Simulation summary

HgGaSbTe (Pmn21); DFT-HSE06; computed least direct gap 0.28 eV; computed band gap with spin-orbit coupling 0.07 eV